Calculated properties

CsInH4 (space group I-42m) / AFQMC on cohesion (with the RPA's size correction) / cohesive energy by AFQMC 2.24 eV per atom / share of the cohesive energy that comes from correlation 28 %
CsAsTeO6 (space group P312) / AFQMC on cohesion (with the RPA's size correction) / cohesive energy by AFQMC 3.94 eV per atom / share of the cohesive energy that comes from correlation 60 %